Calculations on an O atom (bonded to 4 Zn; 2.76 Å from the defect) at an O vacancy holding two H (charge +2; as one H on metal and a hydroxyl; the missing O was bonded to 2 In and 1 Zn; nearest metals In at 2.0 Å, Zn at 2.5 Å, Zn at 2.8 Å, Zn at 3.7 Å and Ga at 4.0 Å) in amorphous InGaZnO4 of low density (4.75 g/cm³) with DFT-r2SCAN (remark: such values missed their lab check; a learned potential made the glass; includes a lasting rearrangement of the glass) yield a quadrupole coupling C_Q of ¹⁷O of 2.32 MHz and a field-gradient asymmetry η of 0.76.